{"compound": "the reactant complex of the gas-phase reaction MoO2(acac)2 + cyclo[NHSiH2NHSiH2] → MoO(cyclo[NSiH2NHSiH2])(acac)2(OH)", "system": "singlet; second reactant: a molecular model of a silazane ring of two Si; surface modeled: silicon nitride; acac: acetylacetonate", "method": "ωB97X-D3(BJ)", "H-N distance (bond that the reaction breaks) [Å]": 1.01, "H-N Mayer bond order (bond that the reaction breaks)": 0.93, "Mo-N distance (bond that the reaction forms) [Å]": 3.92, "Mo-N Mayer bond order (bond that the reaction forms)": 0.00, "H-O distance (bond that the reaction forms) [Å]": 2.14, "H-O Mayer bond order (bond that the reaction forms)": 0.03}